DFT results

Na₈IrPtO₈ in P4/m | r2SCAN (remark: doubtful: it includes the strain energy of another functional's geometry) | energy of mixing from Na4IrO4 and Na4PtO4 in the I4/m structure: -9.087 meV/atom